| Crystal | Case | Method | Remark | Result |
|---|---|---|---|---|
| V_Ge near the interface of SiO2 on strain-relaxed Si0.25Ge0.75(001) | 4.7 Å into the Si0.25Ge0.75 from interface 2, at a site bonded to 3 Ge + 1 Si | HSE06 hybrid DFT | one site in one model; the carrier is trapped on other atoms nearby; this method missed its lab check | isotropic Ge-73 hyperfine coupling constant of the atom with the largest spin density, charge state +1 -127.2 MHz |
| V_Ge near the HfO2/Ge(001) interface | 1.8 Å into the Ge from interface 1, the upper (001) face of Ge against HfO2, at a site bonded to 4 Ge | HSE06 hybrid DFT | one site in one model; the defect moves or rebonds away from this site; this method missed its lab check | isotropic Ge-73 hyperfine coupling constant of the atom with the largest spin density, charge state +3 -177.7 MHz |
| a Ge dangling bond (backed by two Si and one Ge) with added OH near the interface of SiO2 on relaxed Si0.5Ge0.5(001) | 0.5 Å into the Si0.5Ge0.5 from interface 2 | HSE06 hybrid DFT | one site in one model; the passivant doesn't stay bonded at the defect; the defect moves or rebonds away from this site; its rebonding leaves an atom further out short of a bond; its depth differs with its charge; this method missed its lab check | isotropic Ge-73 hyperfine coupling constant of the atom with the largest spin density, charge state -1 -244.5 MHz |